crystal, space group, case, theory, remark, result, measured
Pb2ZrSnO6, Cm, -, GGA-PBE, doubtful, hole effective mass (harmonic mean over directions) 1.776 m₀, -
wurtzite AlSb, P63mc, -2.4% biaxial strain in the (11-20) plane, GGA-PBE, doubtful, ε(0) 12.8, "unstrained AlSb (zincblende, F-43m): static permittivity 11"
Ag2Au3Pd2Si3, P2/m, -, GGA-PBEsol, -, theoretical density 11.15 g/cm³; ⟨dNN⟩ 2.538 Å; a 6.202 Å; cell length b 2.828 Å; unit-cell parameter c 9.837 Å; conventional-cell β 107.6 °, -
AuAg2, Fm-3m, -, GGA-PBEsol, -, volume per atom 20.3 Å3/atom, -